DFT results

- LiCoInF6 (space group P321, #150): DFT-r2SCAN net spin moment 0.33 μ_B/atom